1. Co2Pt3Zn [P4/mmm]: r2SCAN meta-GGA ε$_{1}$ at 633 nm -3.5, Im(ε) at 633 nm 23
2. tetragonal W$_{8}$Cr [No. 139]: r2SCAN meta-GGA ε$_{1}$ at 633 nm 1.6, Im(ε) at 633 nm 28
3. orthorhombic Pd$_{2}$Ge [No. 62]: r2SCAN meta-GGA ε$_{1}$ at 633 nm 0.47, Im(ε) at 633 nm 22
4. hexagonal BaMo$_{6}$Te$_{6}$ [No. 174]: r2SCAN+rVV10 ε$_{1}$ at 633 nm 16, Im(ε) at 633 nm 9.6
5. orthorhombic Hf$_{4}$SiC$_{2}$ [No. 63]: r2SCAN meta-GGA ε$_{1}$ at 633 nm 4.9, Im(ε) at 633 nm 13
6. tetragonal LaSc$_{4}$Pd$_{5}$ [No. 123]: r2SCAN meta-GGA ε$_{1}$ at 633 nm -5.0, Im(ε) at 633 nm 8.2
7. orthorhombic Ir$_{2}$Zn$_{2}$B [No. 63]: r2SCAN meta-GGA ε$_{1}$ at 633 nm 5.6, Im(ε) at 633 nm 16
8. orthorhombic Ag$_{2}$SF [No. 74]: r2SCAN meta-GGA ε$_{1}$ at 633 nm -2.3, Im(ε) at 633 nm 4.5
9. κ-Zr$_{9}$Mo$_{4}$P: r2SCAN meta-GGA ε$_{1}$ at 633 nm 1.9, Im(ε) at 633 nm 29
10. tetragonal Sc$_{2}$MgPt$_{2}$ [No. 127]: r2SCAN meta-GGA ε$_{1}$ at 633 nm -8.5, Im(ε) at 633 nm 13
11. orthorhombic La$_{2}$YTe$_{4}$ [No. 74]: r2SCAN+rVV10 ε$_{1}$ at 633 nm 9.0, Im(ε) at 633 nm 2.1
12. cubic cerium arsenide [No. 225]: r2SCAN+rVV10 ε$_{1}$ at 633 nm 11, Im(ε) at 633 nm 9.2
13. hexagonal Ta$_{4}$SnB$_{3}$ [No. 194]: r2SCAN meta-GGA ε$_{1}$ at 633 nm 7.9, Im(ε) at 633 nm 18
14. Sr2NiZn3Ge4 [P-4m2]: r2SCAN meta-GGA ε$_{1}$ at 633 nm 2.2, Im(ε) at 633 nm 10
15. trigonal ordered Hf$_{0.75}$Ti$_{0.25}$P [No. 156]: r2SCAN meta-GGA ε$_{1}$ at 633 nm -1.9, Im(ε) at 633 nm 20
16. Co2NiZnN [P4/mmm]: r2SCAN meta-GGA ε$_{1}$ at 633 nm 2.9, Im(ε) at 633 nm 20